Computed values

DFT (LDA) run on GeSi3Ti4 in Cmmm (remark: doubtful: it includes the strain energy of another functional's geometry) finished: ΔE vs. Fmmm order = -6.153 meV per atom